Calculated properties

HSE predicts that a defect pair of an oxygen vacancy and a substitutional scandium impurity at the hafnium site (V_O–Sc_Hf) in ordered Hf0.5Zr0.5O2 (#7) (on the O site with 2 Hf + 1 Zr neighbours at a mean 2.11 Å, net spin 1 μB at charge 0 and 0 μB at charge -1, in a metastable form at charge -1) (remark: the host also self-traps holes; such energies were too low in their lab check) has a vertical photoluminescence energy for hole capture at charge -1 of 3.55 eV and a vertical photoionization energy for hole emission from charge state 0 of 5.31 eV.